{"compound": "KTP-type KGa(PO4)F", "method": "r²SCAN", "electron effective mass along c [m0]": 0.48, "electron effective mass along the a axis [m0]": 0.49, "electron effective mass along b [m0]": 0.52}
{"compound": "rhombohedral Ca2LaBiO6", "space_group": "#148", "method": "r²SCAN", "electron mass m* in the basal (ab) plane [m0]": 1.1, "electron effective mass along c [m0]": 0.98}
{"compound": "Na2Ta2SeS3", "space_group": "P3m1", "method": "r²SCAN", "electron mass m* in the basal (ab) plane [m0]": 0.71, "electron effective mass along c [m0]": 0.38}
{"compound": "Rb2SrAg2H6", "space_group": "R-3m", "method": "r²SCAN", "electron mass m* in the basal (ab) plane [m0]": 0.96, "electron effective mass along c [m0]": 0.68}